| crystal | symmetry | theory | density [g/cm³] | energy above competing phases [meV/atom] | cohesive energy [eV/atom] | states at Fermi level [per eV per atom] |
|---|---|---|---|---|---|---|
| La₂Pt₃Pb₂Bi₂ | P-4m2 | r²SCAN+rVV10 | 11.69 | 41 | 5.03 | 0.32 |